DFT results

We ran PBE on Ca2BaPAs (P4mm, No. 99) (+1.6% biaxial strain in (100), no Poisson relaxation) and found that its mean distance to the nearest neighbour is 2.899 Å, its shortest distance from P to its first shell of neighbours is 2.771 Å and its longest distance from P to its first shell of neighbours is 3.080 Å.